When a pair made of O on the N site and a B-on-N antisite defect in hexagonal BN (at the measured lattice, charge 0, spin 1/2, about C1 symmetry, nucleus: N with 3 B at 1.44 to 1.45 Å, 3.27 Å from the atom with the most spin, the higher in isotropic coupling's size of 2 such) is calculated with DD-PBE0 on HSE06 geometries, the ¹⁴N isotropic hyperfine coupling constant is 4.11 MHz, the ¹⁴N anisotropic hyperfine constant b (A∥ = a + 2b) is 1.03 MHz, the e²Qq/h (¹⁴N) is -0.13 MHz and the site spin magnetisation (Voronoi-cell integration) is 0.021 electrons.

When a pair made of Ca on the Al site and Ca on the Al site in AlN (charge -1, spin 1/2, about Cs symmetry, nucleus: N with 2 Al at 1.84 Å and 2 Ca at 2.21 to 2.27 Å, with the most spin) is calculated with PBEsol on HSE06 geometries, the ¹⁴N isotropic hyperfine coupling constant is 11.8 MHz, the ¹⁴N anisotropic hyperfine constant b (A∥ = a + 2b) is 27.1 MHz, the e²Qq/h (¹⁴N) is 4.44 MHz and the site spin magnetisation (Voronoi-cell integration) is 0.595 electrons.

We ran r2SCAN on HSE06 geometries on Mo on Ga's site in wurtzite GaN (P63mc) (charge +1, spin 1, about C3v symmetry, nucleus: N with 1 Mo at 1.97 Å and 3 Ga at 1.98 to 1.99 Å, 1.97 Å from the atom with the most spin, mean of 3 alike) (remark: in a test radical the isotropic part was over 25% off the all-electron value) and found that its ¹⁴N isotropic hyperfine coupling constant is -0.52 MHz and its ¹⁴N anisotropic hyperfine constant b (A∥ = a + 2b) is -0.76 MHz.